C on O's site next to Sr on Hf's site in monoclinic HfO2 (P21/c) (charge +2, on the O site with 3 Hf at 2.04 to 2.14 Å, atom: C with 2 O at 1.30 to 1.35 Å and 2 Hf at 2.38 to 2.58 Å, part of the defect) was studied in DFT (r2SCAN), where its Bader charge of C (ground state) equals 1.16 e.
A C atom (bonded to 2 H, O and C; C-O 1.44 Å, C-C 1.51 Å; one of 2 alike) of intact adsorbed Si(OEt)4 on Mo(110), with half a layer of O in threefold hollows (2×1) (coverage 0.89 per nm²) was studied in r²SCAN on r²SCAN+rVV10 geometries (remark: at best metastable, as a reacted form is lower), where its Bader charge of C (ground state) equals 0.46 e.
Within r²SCAN on r²SCAN+rVV10 geometries, a C atom (in a molecule with no bond to the surface; bonded to 2 H, O and C; one of 4 alike) of intact adsorbed Si(OEt)4 on hydroxylated alpha-phase Al2O3 (0001) with 15.3 × 10¹⁴ bridging OH groups per cm² (coverage 0.73 per nm²) is found to have a Bader charge of C (ground state) of 0.46 e, a Bader charge of C (with the core hole, counting its charge) of -0.59 e, an adsorbate's gain of Bader electrons with the core hole (which overstates the charge transfer) of 0.07 and a range of the initial-state C 1s shifts over the like atoms (highest less lowest) of 0.49 eV.
A C atom (bonded to 2 H, C and S) of intact adsorbed EtSH on bare In0.5Ga0.5As(110) (coverage 0.69 per nm²) was studied in r²SCAN on r²SCAN+rVV10 geometries (remark: the alloy is an ordered stand-in), where its Bader charge of C (ground state) equals -0.04 e, its Bader charge of C (with the core hole, counting its charge) equals -1.09 e and its adsorbate's gain of Bader electrons with the core hole (which overstates the charge transfer) equals 0.27.
A C atom (bonded to 2 H, O and C; one of 4 alike) of intact adsorbed Si(OEt)4 on dried amorphous SiO2, with strained, exposed Si and 1.4 free OH per nm² (coverage 0.69 per nm²) was studied in r²SCAN on r²SCAN+rVV10 geometries (remark: one small patch, and a learned potential made the glass; the surface is metastable, as it has a lower form; at best metastable, as a reacted form is lower), where its Bader charge of C (ground state) equals 0.49 e, its Bader charge of C (with the core hole, counting its charge) equals -0.58 e, its adsorbate's gain of Bader electrons with the core hole (which overstates the charge transfer) equals 0.07 and its range of the initial-state C 1s shifts over the like atoms (highest less lowest) equals 0.43 eV.
Within r²SCAN on r²SCAN+rVV10 geometries, a C atom (bonded to 3 H and C; one of 4 alike) of intact adsorbed Si(OEt)4 on bare Al(111) slab (coverage 0.91 per nm²) (remark: the hole is probably overscreened in this small cell; a charge-transfer final state, so the main line may lie higher) is found to have a Bader charge of C (with the core hole, counting its charge) of -1.16 e and an adsorbate's gain of Bader electrons with the core hole (which overstates the charge transfer) of 0.60.
A surface C atom (bonded to H and 2 Si, and to O of the adsorbate; 0.3 Å above the adsorbate-free surface's top heavy atom) beside adsorbed atomic O on 4H-SiC(000-1) slab with one H atom bonded to each top-layer C atom (coverage 1.02 per nm²) was studied in r²SCAN on r²SCAN+rVV10 geometries (remark: at best metastable, as a reacted form is lower; a bond of the surface opens), where its Bader charge of C (ground state) equals -0.81 e and its Bader charge of C (with the core hole, counting its charge) equals -1.12 e.
Within r²SCAN on r²SCAN+rVV10 geometries, a C atom (bonded to 3 H and S) of intact adsorbed MeSH on TiO2(001) (anatase, hydroxylated, terminal OH at 4.7 nm⁻²) (coverage 0.78 per nm²) (remark: the real surface's full reconstruction is left out) is found to have a Bader charge of C (ground state) of -0.08 e, a Bader charge of C (with the core hole, counting its charge) of -1.13 e and an adsorbate's gain of Bader electrons with the core hole (which overstates the charge transfer) of 0.16.